DFT results

At the transition-state theory on r2SCAN+rVV10 level, the reaction Ru(tmm)(CO)3 → Ru(tmm)(CO)2* + CO* (Ru(tmm)(CO)3 = tricarbonyl(trimethylenemethane)ruthenium) at a full inhibitor layer of CF3C2H4SH (bound by CF3C2H4SH → C3H4SF3* + ½ H2; 5.6 per nm²), less one molecule per cell, on clean TiN(100) surface (A = 1.78 nm², P = 10 Pa) (remark: not checked against measurements; a structure isn't fully relaxed; from a constrained structure, not a true saddle; its electronic state is in doubt; the final products' energy is unknown; with estimated vibrations) shows a log10 of the net rate per site in s⁻¹, ignoring competing reactions (150 °C) of -30.5, a log10 of the net rate per site in s⁻¹, ignoring competing reactions (250 °C) of -25.2 and a log10 of the net rate per site in s⁻¹, ignoring competing reactions (350 °C) of -21.5. At the transition-state theory on optB88-vdW//r2SCAN+rVV10 level, the reaction O-H* + CoCp2 → O-Co(C5H5)* + CpH (CoCp2 = bis(cyclopentadienyl)cobalt) on amorphous HfO<sub>2</sub> surface with an OH density of 6.7 nm⁻² (A = 1.19 nm², P = 10 Pa) (remark: r2SCAN+rVV10 missed its lab check on sticking probabilities; a spin crossing wasn't calculated; its electronic state is in doubt; one patch of a glass that a learned potential made) shows a log10 of the net rate per site in s⁻¹, ignoring competing reactions (150 °C) of -5.0, a log10 of the net rate per site in s⁻¹, ignoring competing reactions (250 °C) of -4.0, a log10 of the net rate per site in s⁻¹, ignoring competing reactions (350 °C) of -3.4 and a log10 of the net rate per site in s⁻¹, ignoring competing reactions (450 °C) of -3.0.